* chalcopyrite MgSiN2, neutral Mg_Si, 32-site supercell: DFT-LDA net spin moment of the cell 2 μB, largest spin moment on one atom 0.373 μB
* C (space group R-3m), neutral C vacancy (site 1 of 2), 36-atom cell: DFT-LDA (remark: doubtful: the moment doesn't fit the electron count, so bands are partly filled on this k-mesh) net spin moment of the cell 1.295 μB, largest spin moment on one atom 0.314 μB
* Mg6CdO7 (space group R-3m), Cl_O (site 1 of 4), x_Cl = 4.76%: GGA-PBEsol (remark: doubtful) net spin moment of the cell 0.118 μB, largest spin moment on one atom 0.009 μB
* double perovskite Ba2NiMoO6 (space group Fm-3m), neutral Vac_Ba, 30-site supercell: r²SCAN (remark: doubtful: the moment doesn't fit the electron count, so bands are partly filled on this k-mesh) net spin moment of the cell 6.175 μB, largest spin moment on one atom 1.607 μB
* ilmenite NiTiO3 (space group R-3), Al_Ni, 1-in-8 replacement: GGA-PBE net spin moment of the cell 13 μB, largest spin moment on one atom 1.456 μB
* wurtzite BN, neutral Vac_B, 48-site supercell: GGA-PBEsol net spin moment of the cell 3 μB, largest spin moment on one atom 0.425 μB
* β-Sn3N4, C_N (site 2 of 2), 1-in-16 replacement: GGA-PBEsol net spin moment of the cell 1 μB, largest spin moment on one atom 0.371 μB
* CrSiTe3 (space group R-3), neutral Cr interstitial, 30-atom cell: r2SCAN+rVV10 net spin moment of the cell 24 μB, largest spin moment on one atom 3.953 μB
* Mg2ZnO3 (space group P-3m1), N_O (next to 1 Mg and 4 Zn), x_N = 16.7%: TPSS (remark: doubtful: the moment doesn't fit the electron count, so bands are partly filled on this k-mesh) net spin moment of the cell 0.750 μB, largest spin moment on one atom 0.370 μB
* W2Mo2Se7Te (space group Cm), Bi_Te, 1-in-4 replacement: GGA-PBEsol (remark: doubtful: the moment doesn't fit the electron count, so bands are partly filled on this k-mesh) net spin moment of the cell 0.742 μB, largest spin moment on one atom 0.157 μB
* rhombohedral BaTiO3 (space group R3m), Fe_Ti, 1-in-7 replacement: RPBE net spin moment of the cell 4 μB, largest spin moment on one atom 3.144 μB
* InAl2P2As (space group P3m1), Pb_In, 1-in-4 replacement: DFT-LDA (remark: doubtful: the moment doesn't fit the electron count, so bands are partly filled on this k-mesh) net spin moment of the cell 0.555 μB, largest spin moment on one atom 0.062 μB
* ordered KBr0.5Cl0.5 (space group P4/mmm), neutral Vac_Br, 32-site supercell: GGA-PBEsol net spin moment of the cell 1 μB, largest spin moment on one atom 0.008 μB
* m-HfO2, neutral Vac_Hf, 24-site supercell: WC net spin moment of the cell 4 μB, largest spin moment on one atom 0.806 μB
* TaCl2I2 (space group Immm), neutral Cu_i, 30-site supercell: rev-vdW-DF2 net spin moment of the cell 0.902 μB, largest spin moment on one atom 0.177 μB
* Li6CoCl8 (space group I4/mmm), Mg substituting for Li, 1 in 12: GGA-PBE net spin moment of the cell 5 μB, largest spin moment on one atom 2.203 μB
* β-GaSe (space group P63/mmc), Cl substituting for Se, under +2.4% of biaxial strain in the (0001) plane, 1 in 16: r2SCAN+D3(BJ) (remark: doubtful: the moment doesn't fit the electron count, so bands are partly filled on this k-mesh) net spin moment of the cell 0.555 μB, largest spin moment on one atom 0.037 μB
* Ti3SiO8 (space group P-4m2), H_O (next to 2 Ti), 1-in-16 replacement: GGA-PBE net spin moment of the cell 1.001 μB, largest spin moment on one atom 0.250 μB
* Ba3BAsO3 (space group P63/mmc), neutral Cu interstitial, 32-atom cell: r²SCAN (remark: doubtful) net spin moment of the cell 0.200 μB, largest spin moment on one atom 0.032 μB
* spinel MgRh2O4 (space group Fd-3m), neutral Vac_Rh, 28-site supercell: GGA-PBE (remark: doubtful) net spin moment of the cell 0.904 μB
* CdMgBr2I2 (space group Pmm2), Te_Br (next to 2 Cd), x_Te = 25%: PBE+D3 net spin moment of the cell 1 μB, largest spin moment on one atom 0.817 μB
* SnSi2N4 (space group P2_1/m), B_Si (site 2 of 2), 1-in-8 replacement: GGA-PBEsol (remark: doubtful: the moment doesn't fit the electron count, so bands are partly filled on this k-mesh) net spin moment of the cell 0.626 μB, largest spin moment on one atom 0.123 μB
* BiSbSe2Te, I substituting for Te in a sheet, 14.3% I: HSE03 (remark: doubtful) net spin moment of the cell 1 μB
* wurtzite ZnS, neutral H_i, -0.5% biaxial strain in the (0001) plane, 36-atom supercell: PBE+D4 (remark: doubtful: the moment doesn't fit the electron count, so bands are partly filled on this k-mesh) net spin moment of the cell 0.750 μB, largest spin moment on one atom 0.166 μB